- amorphous GeS2, reaction Ge-S + HBr → Ge-Br + H-S of one molecule with one Ge-S bond, at one 2.22 Å bond picked as typical, with the attacked Ge bonded to 4 S, and the leaving S to 2 Ge at an angle of 106° to the bond, with the molecule beside it, before it reacts: r2SCAN+rVV10 (remark: a learned potential made the glass) Bader charge on the attacked Ge atom 1.40 e, QTAIM charge of the leaving S atom -0.68 e, QTAIM charge of the molecule's Br atom -0.28 e, QTAIM charge of the transferred H atom 0.20 e
- glassy GeSe, reaction Ge-Se + NH3 → Ge-NH2 + H-Se of one molecule with one Ge-Se bond, TS for attack on Ge with 2 Se ligands, at one bond of length 2.5 Å selected for a low transition state, leaving Se attached to 2 Ge at 93° relative to the bond: r2SCAN+rVV10 (remark: a learned potential made the glass; the attacked bond doesn't fully break) Bader charge on the attacked Ge atom 0.88 e, QTAIM charge of the leaving Se atom -0.36 e, QTAIM charge of the molecule's N atom -1.36 e, QTAIM charge of the transferred H atom 0.13 e